First-principles data

r2SCAN+rVV10 run on anti-ThCr2Si2-type La2BiO2, face: (0 0 1), rich: Bi finished: γ_(001) (most stable termination, Bi-rich limit) = 0.96 J/m², (001) work function (most stable termination, Bi-rich limit) = 5.10 eV